Computed values

BeGePAs (Cc) / PET-OMAD-S+D3(BJ) (machine-learned potential) / volume 17.8 Å³/atom